formula, symmetry, case, theory, remark, surface energy [J/m2]
VCo3, Pm-3m, "(111) facet, film 4.0 angstroms in thickness", PET-OMat-S (machine-learned potential), -, 2.42
Cs4Cl3Br, I4/mmm, "(100) facet, film 3.5 angstroms in thickness", MACE-MPA-0 (machine-learned potential), -, 0.12
Ti2CrZn, P4/mmm, "(110) facet, film 6.5 angstroms in thickness", DFT (r2SCAN), -, 2.31
kotulskite (PdTe), P63/mmc, "(10-10) facet, film 14.4 angstroms in thickness", TM, doubtful: it includes the strain energy of another functional's geometry, 0.64
VRhSb, F-43m, "(110) facet, film 4.2 angstroms in thickness", DFT-PBEsol, -, 1.43
Mg2Cd2S3Se, Cm, "(010) facet, film 6.2 angstroms in thickness", DFT-PBEsol, -, 0.49
Co5Pd, P-3m1, "(11-20) facet, film 7.6 angstroms in thickness", DFT-PBEsol, -, 2.41
Li2ZnSi, P63/mmc, "(0001) facet, film 16.3 angstroms in thickness", r²SCAN+D3(BJ), doubtful: it includes the strain energy of another functional's geometry, 0.60
Sr2Cu2CoO2S2, I4/mmm, "(100) facet, film 5.7 angstroms in thickness", DFT-PBEsol, -, 0.95
Mg2Zn3SSe4, Cm, "(010) facet, film 6.0 angstroms in thickness", DFT-PBEsol, -, 0.50
CdZn4Te5, I-4, "(100) facet, film 14.6 angstroms in thickness", hybrid DFT (HSE06), -, 0.54
Y4ScAu5, P4/mmm, "(110) facet, film 7.4 angstroms in thickness", HISS, doubtful: it includes the strain energy of another functional's geometry, 1.14